First-principles data

crystal; case; theory; remark; XPS chemical shift of Ti 2p3/2 from the substrate component [eV]
clean (101) face of TiO2 in the anatase structure; "surface Ti atom (bonded to 5 O, and to Cl of the adsorbate; 0.7 Å below the adsorbate-free surface's top heavy atom) beside reacted SiH2Cl2 (split into ClH2Si (on O and Ti) and Cl (on Ti)), coverage = 0.86/nm2"; HSE06 ΔSCF on r2SCAN+rVV10 geometries; "its lab check passed, but had no case like this; other products may be lower; less sure, as electrons probably drifted into a level that the hole pulls down; less sure for a transition metal in a compound"; 0.12